Calculated properties

Calculations on a Cr atom (bonded to 6 C) of intact adsorbed Cr(CO)6 on adsorbate-free Mo (110) facet (coverage = 0.89/nm2) with r²SCAN ΔSCF on r²SCAN+rVV10 geometries (remark: not checked against measurements; less sure for a transition metal in a compound) yield a core-level Cr 2p3/2 binding-energy shift (relative to Cr bonded to 6 C in gaseous Cr(CO)6, after adding the adsorbate-free surface's work function) of -2.71 eV, an initial-state part of the Cr 2p3/2 shift (relative to Cr bonded to 6 C in gaseous Cr(CO)6, after adding the adsorbate-free surface's work function) of -0.01 eV and a final-state (screening) part of the Cr 2p3/2 shift (relative to Cr bonded to 6 C in gaseous Cr(CO)6, after adding the adsorbate-free surface's work function) of -2.70 eV.

Calculations on the aqueous oxidation of the Si-H bond of Si(OH)-H on an edge of a ten-atom cage cut from silicon and capped with H, as on a (100) face (a cluster model of silicon) by H2O2 with F⁻ (+3 explicit H2O, [preassociated etchant] = 1 M, stepwise oxidation) with PBE0-D3(BJ)/SMD//B3LYP-D4 (remark: this method missed its lab check; the change with temperature is unreliable) yield a log10 of the Eyring rate per bond in s⁻¹ (80 °C, 1 mol/L of preassociated etchant) of -0.1.

With DFT-HSE06, we obtain for a Ta–H defect pair (Ta<sub>Zr</sub>–H<sub>i</sub>) in m-ZrO<sub>2</sub> (charge -1, spin 1/2, about C1 symmetry, nucleus: H with 1 Ta at 1.81 Å and 1 Zr at 2.18 Å, part of the defect, 1.81 Å from the atom with the most spin) an isotropic ¹H hyperfine coupling a of -22.8 MHz, an axial ¹H hyperfine coupling b (A∥ = a + 2b) of 7.11 MHz, a net spin on the atom (in its Voronoi cell) of 0.004 electrons and a net s spin on the atom (in its PAW sphere) of -0.006 electrons.

Calculations on the etch step (*Si)2(*SiBr)SiBr + Br2(g) → (*Si)2SiBr2 + *SiBr2 (Br2 breaking the Si-Si dimer bond) on mono-Br-terminated Si(100)-(2×1) (one Br bonded to each dimer atom) (1.18 nm² supercell) with RPBE//r²SCAN+rVV10 (remark: r2SCAN+rVV10 missed its lab check on barriers; a lower path may exist) yield an activation barrier (from the adsorbed state) of 2.04 eV and a transition-state energy (relative to the separated reactants) of 2.15 eV.